We ran r2SCAN+rVV10 on wurtzite GaN co-doped with Zn (8.33% of cation sites) and Hf (8.33% of cation sites) ((0001) film at +2% biaxial strain, one quasi-random Ga40Zn4Hf4N48 cell) and found that its mean in-plane Born effective charge of N (plane normal to c) is -2.70 e and its mean Born dynamical charge of N along [0001] or [001] (c axis) is -2.88 e.